clean w-ZnO(10-10), reaction ZnCl2(CH3CN)* + CH3CN(g) → ZnCl2(CH3CN)2* at a top Zn atom (originally bonded to 3 O), simulation cell with a 1.34 nm² cross-section parallel to the surface
functional: RPBE//r2SCAN+rVV10
remark: not checked against measurements; a state may be metastable
ligand uptake energy (negative = exothermic): 0.26 eV

Rh in Fm-3m, freestanding 1.33-nm-thick (100)-oriented thin film, 7 monolayers, 300 K, transport along [011]
functional: r²SCAN
remark: not checked against measurements
G_ball/W: 29.7 G₀/nm
ballistic conductance per unit area: 1.73 ×10¹⁵ S/m²
ballistic conductance per unit area normalised by its bulk value: 0.747
(σ/τ)/(σ/τ)_bulk at equal constant τ: 0.593

NO adsorbed on Al/Ir-terminated IrAl(110), 1.02 nm² of surface per periodic cell
functional: RPBE//rev-vdW-DF2
remark: not checked against measurements
average binding energy per adsorbate at 1.0 per nm², with negative meaning bound: -1.58 eV
average binding energy per adsorbate at 3.9 per nm², with negative meaning bound: -1.15 eV
average binding energy per adsorbate at 5.9 per nm², with negative meaning bound: -1.08 eV
average binding energy per adsorbate at 7.8 per nm², with negative meaning bound: -1.02 eV
average binding energy per adsorbate at 9.8 per nm², with negative meaning bound: -0.86 eV
average binding energy per adsorbate at 11.7 per nm², with negative meaning bound: -0.76 eV

TaP in I41md, freestanding 1.71-nm-thick (001)-oriented thin film, at 300 K, transport along the less conducting in-plane <100> axis, 12 atomic planes, top and bottom surfaces differ, upper one terminated by Ta
functional: RPBE on rescaled r2SCAN geometries
remark: not checked against measurements; functionals differ widely on its moments
ballistic conductance per unit width at E − E_F = -0.2 eV: 8.84 G₀/nm
ballistic conductance per unit width at E − E_F = -0.1 eV: 8.78 G₀/nm
ballistic conductance per unit width at E − E_F = +0.1 eV: 6.16 G₀/nm
ballistic conductance per unit width at E − E_F = +0.2 eV: 4.26 G₀/nm

perovskite SrTiO3 with 1 In for Ti and 1 F for O in 8 formula units, lowest arrangement found, stress-free, space group P1, pseudocubic axes a ≤ b ≤ c, single domain at 0 K and fixed strain
functional: r2SCAN+rVV10 with PBEsol's Born charges and ε∞
remark: this method missed its lab check; the cell is polar, so this may be a frozen ferroelectric's response; omits the quantum motion that keeps real SrTiO3 non-polar
avg. static dielectric constant κ: 115
static dielectric constant along a: 117
static ε_r along b: 158
c-axis static κ: 69.8

α-cristobalite SiO2(101) at a single-silanol coverage of 4.9 groups/nm², etch step (*O)3Si(OCH3) + HF(g) → (*O)2SiF(OCH3) + *OH (HF breaking the Si-O back bond), computational cell spanning 1.63 nm² in the surface plane
functional: r2SCAN+rVV10
HOMO level of the slab before the etch step (E_vac = 0): -7.68 eV
vacuum-aligned LUMO level of the starting slab: -1.42 eV
change in outward dipole moment per cell from the initial surface to the transition state: 0.07 e Å

surface reaction Mo(NH2)(OH)(ads) → MoO(NH2)(ads) + H(ads) on the Mo/N-terminated (001) plane of β-Mo2N
functional: harmonic transition-state theory on r2SCAN+rVV10//rev-vdW-DF2
remark: the same calculation in rev-vdW-DF2 missed its lab check on barriers; the program warned about an electronic state
decadic logarithm of the forward rate coefficient in s⁻¹ at 200 °C: 6.0
decadic logarithm of the forward rate coefficient in s⁻¹ at 300 °C: 7.3
decadic logarithm of the forward rate coefficient in s⁻¹ at 400 °C: 8.2

β-Ga2O3 in C2/m, Sc on Ga's site, on the 4i site with 6 O neighbours at a mean 2.00 Å, with the pure elements as reservoirs
functional: rev-vdW-DF2 with HSE06 band edges
remark: not checked against measurements
formation energy with the Fermi level at midgap: -4.03 eV
preferred defect charge q with the electron chemical potential at mid-gap: 0.00 e

clean W(110), reaction AlMe2(OiPr) → AlC4H10O* + CH3* (AlMe2(OiPr) = isopropoxodimethylaluminium) at a full inhibitor layer of (dimethylamino)trimethylsilane (bound by SiMe3(NMe2) → SiC5H14N* + ½ H2; 2.0 per nm²), surface cell area 1.48 nm², p = 10 Pa
functional: transition-state theory on optB88-vdW//r2SCAN+rVV10
remark: not checked against measurements; from a constrained structure, not a true saddle; other bonds change too; the top may be a constrained point on the way into the layer; with estimated vibrations
log10 of the site-normalised net rate (s⁻¹) at 150 °C, parallel reactions not considered: -7.8
log10 of the site-normalised net rate (s⁻¹) at 250 °C, parallel reactions not considered: -6.6
log10 of the site-normalised net rate (s⁻¹) at 350 °C, parallel reactions not considered: -5.8

glassy CaMgSi2O6, reaction Si-O + H2O → Si-OH + H-O of one molecule with one Si-O bond, for cleavage of one typical Si–O bond of length 1.59 Å, Si center bound to 4 O, departing O bound to 1 Si and 2 Ca, angles at O of 129° and 130° to the bond
functional: r2SCAN on r2SCAN+rVV10 geometries
remark: barely checked against measurements; a learned potential made the glass; other bonds change too; probably about 0.2 eV too low, to judge by coupled cluster on molecules; the search is unsure in glasses with a metal; the highest of 2 saddles; includes the molecule's move from another atom, where it may react more easily; the attacked bond doesn't fully break; a higher saddle may lie on the way
ΔE‡ relative to the molecule's lowest minimum beside the bond: 1.83 eV

gaseous TiF2Cl, name: chlorodifluorotitanium
functional: CCSD(T)//ωB97X-D3(BJ)
remark: not checked against measurements; a ground state's spin is unsure
adiabatic EA: 1.33 eV
vertical detachment energy (VDE) of the anion: 1.84 eV

gaseous SiH(OH)2, name: hydridodihydroxosilicon
functional: ωB97X-D3(BJ)
Hirshfeld charge of the silicon atom: 0.34 e
Hirshfeld net atomic charge of the lone H substituent at the central Si: -0.07 e
minimum Hirshfeld charge of any OH ligand: -0.15 e
most positive Hirshfeld (stockholder) charge on a coordinated OH group: -0.13 e
Hirshfeld spin density on Si: 0.72
Hirshfeld spin population on the terminal H atom bonded to the central Si: 0.10

amorphous WO3 with 4.1 × 10¹⁴ OH/cm² (model of W native oxide), bis(ethylcyclopentadienyl)ruthenium adsorbed on a full inhibitor layer of (dimethylamino)trimethylsilane (bound by SiMe3(NMe2) + H* → SiC3H9* + C2H7N; 2.7 per nm²), cell footprint 1.46 nm²
functional: transition-state theory on HSE06-D3(BJ)//r2SCAN+rVV10
remark: not checked against measurements; one patch of a glass that a learned potential made; with estimated vibrations
Arrhenius activation energy of molecular desorption at 250 °C: 0.64 eV
log10 of the first-order rate constant for molecular desorption in s⁻¹ at 150 °C: 10.6
log10 of the first-order rate constant for molecular desorption in s⁻¹ at 250 °C: 12.1
log10 of the first-order rate constant for molecular desorption in s⁻¹ at 350 °C: 13.1

tetragonal (P42/nmc) HfO2 with Y on 6.25% of the cation sites and compensating vacancies on 1.56% of the O sites, clamped to the polar phase's (111) plane at -2% biaxial strain, in its own lowest orientation, one quasi-random Hf30Y2O63 cell
functional: LDA
remark: not checked against measurements; the tetragonal cell is distorted, and is tetragonal only on average
min(a_pc, b_pc, c_pc): 5.006 Å
pseudocubic lattice parameter b_pc, with a_pc ≤ b_pc ≤ c_pc: 5.018 Å
longest pseudocubic lattice constant: 5.110 Å

monoclinic ZrO2 in P21/c, substitutional vanadium on the Zr site, charge +1, atom: Zr with 7 O at 2.04 to 2.34 Å, 3.9 Å from the defect
functional: HSE06 ΔSCF on r2SCAN geometries
remark: such values missed their lab check, which had only other elements
Zr 3d core-level binding energy shift from the defect-free crystal: 0.42 eV

cubic Y2O3, F_{i}
functional: r²SCAN
remark: the guest may have taken a host atom's site
nearest-neighbor F-Y distance (charge state +1): 2.31 Å